{"compound": "a-Ga-Zn-O (cation ratio Ga:Zn = 5:1)", "system": "Ga atom (neighbours O at 1.84, 1.86, 1.87 and 1.95 Å; nearest metal Ga at 2.96 Å; 3.73 Å from the defect) at an O vacancy (charge +1; the missing O was bonded to 3 Ga; nearest metals Ga at 1.7 Å, Ga at 1.8 Å, Ga at 2.3 Å, Ga at 3.4 Å and Ga at 3.4 Å)", "method": "LAK on r2SCAN geometries", "remark": "not checked against measurements; a learned potential made the glass; the isotropic part lacks core polarization; this form is never the stable one in HSE06", "isotropic ⁶⁹Ga hyperfine coupling [MHz]": 37.9, "principal ⁶⁹Ga hyperfine value (smallest in size) [MHz]": 35.4, "principal ⁶⁹Ga hyperfine value (middle in size) [MHz]": 35.9, "principal ⁶⁹Ga hyperfine value (largest in size) [MHz]": 42.3}
{"compound": "reduced-density amorphous InGaZnO4 (ρ = 5.53 g cm⁻³)", "system": "Ga atom (neighbours O at 1.84, 1.86, 1.88 and 1.88 Å; nearest metal In at 3.06 Å; 2.42 Å from the defect) at an O vacancy holding two H (charge +1; as two H on metals; the missing O was bonded to 2 In, 1 Ga and 1 Zn; nearest metals Ga at 1.7 Å, Zn at 2.0 Å, In at 2.6 Å, In at 2.9 Å and Ga at 3.1 Å)", "method": "HSE06 on r2SCAN geometries", "remark": "a learned potential made the glass; the structure isn't a minimum in HSE06; this method's Ga and In couplings were 30 to 70% too small in two measured radicals; the isotropic part lacks core polarization; this form is never the stable one in HSE06", "isotropic ⁶⁹Ga hyperfine coupling [MHz]": -53.2, "principal ⁶⁹Ga hyperfine value (smallest in size) [MHz]": -51.3, "principal ⁶⁹Ga hyperfine value (middle in size) [MHz]": -53.3, "principal ⁶⁹Ga hyperfine value (largest in size) [MHz]": -55.1}
{"compound": "amorphous Ga2O3", "system": "Ga atom (neighbours O at 1.81, 1.83, 1.84 and 2.02 Å; nearest metal Ga at 2.88 Å; 4.67 Å from the defect) at an O vacancy holding one H (charge 0; as H on metal; the missing O was bonded to 3 Ga; nearest metals Ga at 1.8 Å, Ga at 2.0 Å, Ga at 2.6 Å, Ga at 2.7 Å and Ga at 3.0 Å)", "method": "r2SCAN", "remark": "not checked against measurements; a learned potential made the glass; it may ionize in a larger cell; this method's Ga and In couplings were 30 to 70% too small in two measured radicals; the isotropic part lacks core polarization; this form is never the stable one in HSE06", "isotropic ⁶⁹Ga hyperfine coupling [MHz]": 185, "principal ⁶⁹Ga hyperfine value (smallest in size) [MHz]": 177, "principal ⁶⁹Ga hyperfine value (middle in size) [MHz]": 178, "principal ⁶⁹Ga hyperfine value (largest in size) [MHz]": 199}
{"compound": "a-InGaZnO (In:Ga:Zn = 1:3:2)", "system": "Ga atom (neighbours O at 1.83, 1.85, 1.86 and 1.90 Å; nearest metal Zn at 2.90 Å; 4.49 Å from the defect) at an O vacancy (charge +1; the missing O was bonded to 2 In, 1 Ga and 1 Zn; nearest metals In at 2.1 Å, Zn at 2.2 Å, In at 2.4 Å, Ga at 3.0 Å and Zn at 3.1 Å)", "method": "r2SCAN", "remark": "not checked against measurements; a learned potential made the glass; this method's Ga and In couplings were 30 to 70% too small in two measured radicals; the isotropic part lacks core polarization; this form is never the stable one in HSE06", "isotropic ⁶⁹Ga hyperfine coupling [MHz]": 100, "principal ⁶⁹Ga hyperfine value (smallest in size) [MHz]": 97.0, "principal ⁶⁹Ga hyperfine value (middle in size) [MHz]": 97.0, "principal ⁶⁹Ga hyperfine value (largest in size) [MHz]": 106}
{"compound": "a-Ga-Zn-O (cation ratio Ga:Zn = 2:1)", "system": "Ga atom (neighbours O at 1.85, 1.85 and 1.95 Å; nearest metal Ga at 3.12 Å; 1.79 Å from the defect) with the most spin in its sphere at an O vacancy (charge +1; the missing O was bonded to 2 Ga and 1 Zn; nearest metals Ga at 1.8 Å, Zn at 2.4 Å, Ga at 3.0 Å, Ga at 3.1 Å and Ga at 3.2 Å)", "method": "r2SCAN", "remark": "not checked against measurements; a learned potential made the glass; this method's Ga and In couplings were 30 to 70% too small in two measured radicals; the isotropic part lacks core polarization; this form is never the stable one in HSE06", "isotropic ⁶⁹Ga hyperfine coupling [MHz]": 3353, "principal ⁶⁹Ga hyperfine value (smallest in size) [MHz]": 3271, "principal ⁶⁹Ga hyperfine value (middle in size) [MHz]": 3273, "principal ⁶⁹Ga hyperfine value (largest in size) [MHz]": 3516}
{"compound": "amorphous In-Ga oxide (In:Ga = 1:5)", "system": "Ga atom (neighbours O at 1.87, 1.87, 1.88 and 1.96 Å; nearest metal Ga at 2.92 Å; 3.53 Å from the defect) at an O vacancy holding one H (charge 0; as H on metal; the missing O was bonded to 3 Ga; nearest metals Ga at 1.7 Å, Ga at 1.8 Å, Ga at 2.2 Å, Ga at 3.4 Å and Ga at 3.5 Å)", "method": "HSE06 on r2SCAN geometries", "remark": "not checked against measurements; a learned potential made the glass; it may ionize in a larger cell; this method's Ga and In couplings were 30 to 70% too small in two measured radicals; the isotropic part lacks core polarization; this form is never the stable one in HSE06", "isotropic ⁶⁹Ga hyperfine coupling [MHz]": 633, "principal ⁶⁹Ga hyperfine value (smallest in size) [MHz]": 608, "principal ⁶⁹Ga hyperfine value (middle in size) [MHz]": 611, "principal ⁶⁹Ga hyperfine value (largest in size) [MHz]": 681}